Calculated properties

Task: estimate the rev-vdW-DF2 result for a (101)-oriented surface of tetragonal ordered Ta2Ge0.5Si0.5 in P4/mcc (7.9 Å thin film) (remark: doubtful: it includes the strain energy of another functional's geometry).
Answer: surface energy 2.6 J/m2

Q: What does PET-OMat-S (machine-learned potential) give for a (110)-oriented surface of tetragonal AgLa5Zn4 in P4/mmm (5.3 Å thin film) (remark: doubtful: the cells may differ in a second way, such as a distortion that only some of them made, so their differences needn't come from the stated change)?
A: The surface energy is 0.7 J/m2.

Task: estimate the vdW-DF2 result for cubic AlGa3Mn16Ti4 in P-43m (remark: doubtful: the result may owe much to the strain of another method's geometry).
Answer: N(E) within ~0.4 eV of E_F 1.331 states/eV per atom

Task: estimate the r²SCAN result for a neutral Ga interstitial in Ga2Sn2Bi in I4/mmm (25-atom cell, from the pure elements).
Answer: defect formation energy 0.0 eV

Q: What does PBEsol+D3 give for monoclinic As5Sb3Se12 in Pm (remark: doubtful: it includes the strain energy of another functional's geometry)?
A: The formation energy is -0.1 eV atom⁻¹.

Task: estimate the HSE06 result for a (001)-oriented surface of monoclinic RbSe2Ti in C2/c (11.0 Å thin film).
Answer: EA 3.8 eV

Task: estimate the PBEsol+D3(BJ) result for a N-on-O substitution (NO) in cubic Ba2CdO6Po in Fm-3m (1 of 24 replaced) (remark: doubtful: it includes the strain energy of another functional's geometry).
Answer: substitutional energy 4.4 eV

Task: estimate the WC result for a Pt-on-Pd substitution (PtPd) in monoclinic Cu3Ni4Pd in P2/c (1 of 4 replaced) (remark: doubtful: the average over energy may be far from the value at the Fermi level itself, and can even change the other way).
Answer: spin polarization P close to the Fermi level -42.08 %

Q: What does N12 give for a (10-10) film of Ni2SiZr (~10 Å thick, indexed on the ordered crystal's axes)?
A: The vacuum work function is 3.3 eV.

Task: estimate the vdW-DF-cx result for monoclinic C4GeSi14Sn in Pm.
Answer: N(E) within ~0.4 eV of E_F 0.082 states/eV per atom

Task: estimate the r2SCAN+D4 result for a neutral Ca interstitial (Ca_i) in tetragonal Ba4Ca5 in I4/mmm (27-atom host supercell).
Answer: N(E) within ~0.4 eV of E_F 1.474 states/eV per atom

Q: What does N12 give for a (11-20)-oriented surface of rhombohedral AgCuInPd2 in R3m (7.2 Å thin film) (remark: doubtful: it includes the strain energy of another functional's geometry)?
A: The surface energy is 1.0 J/m2.

Q: What does HISS give for a (110)-oriented surface of monoclinic Cu4Y3Zn2 in C2/m (3.9 Å thin film) (remark: doubtful: it includes the strain energy of another functional's geometry)?
A: The surface energy is 1.3 J/m2.

Task: estimate the PET-OMat-S (machine-learned potential) result for a (11-20)-oriented surface of rhombohedral AuBaGa2 in R-3m (6.6 Å thin film).
Answer: surface energy 0.5 J/m2

Q: What does GGA-PBEsol give for a Cd-on-La substitution (CdLa) in monoclinic LaO4Ta (1 of 4 replaced)?
A: The net spin magnetic moment per cell is 1 μ_B and the largest atomic spin magnetic moment is 0.140 μ_B.

Q: What does HSE06 give for tetragonal Au2HfN2Zr5 in I4/mmm?
A: The N(E) within ~0.4 eV of E_F is 0.449 states/eV per atom, the Hill shear modulus is 95.76 GPa, the Young's modulus (Voigt–Reuss–Hill average) is 242.9 GPa, the maximum phonon frequency at Γ (simulation cell) is 587.9 cm^-1, the ν_VRH is 0.269 and the longitudinal sound velocity v_l (polycrystalline) is 5.468 km s⁻¹.

Task: estimate the HSE06 result for monoclinic B3H8K in P2_1/m.
Answer: calculated largest E_g near the Fermi energy 7.227 eV and calculated ε(lowest unoccupied) − ε(highest occupied) 7.227 eV

Task: estimate the HSE06 result for a Bi-on-Si substitution (Bi_Si) (next to 1 Mo, 5 Si, 2 V and 2 W) in monoclinic MoSi8V2W in P2/m (1 of 16 replaced) (remark: doubtful: it includes the strain energy of another functional's geometry).
Answer: substitutional energy 3.4 eV

Task: estimate the vdW-DF3-opt2 result for a Ge-on-As substitution (GeAs) in tetragonal AsNi5Si in P4/mmm (1 of 4 replaced).
Answer: N(E) within ~0.4 eV of E_F 0.477 states/eV per atom

Q: What does GGA-PBEsol give for Sn substituting for In (next to 6 Ag and 2 In) in Sr3Ag8In3 in C2/m (1 in 6)?
A: The substitutional energy is -0.1 eV.

Q: What does HSE06 give for a (100)-oriented surface of tetragonal Nb6PdW in I4/mmm (4.6 Å thin film)?
A: The vacuum work function is 4.3 eV.

Q: What does MACE-MPA-0 (machine-learned potential) give for hexagonal AsAu2PSr2 in P-6m2?
A: The formation energy is -0.9 eV atom⁻¹.

Q: What does HSE06 give for a neutral In-on-Zr antisite (13-fold site) in MgZr3Pt2PdIn2 in Cm (27-atom cell, from the pure elements) (remark: doubtful: it includes the strain energy of another functional's geometry)?
A: The defect formation energy is 1.3 eV.

Task: estimate the HISS result for a (100)-oriented surface of tetragonal FrH2Na in P4/nmm (9.0 Å thin film).
Answer: calculated energy band gap 3.7 eV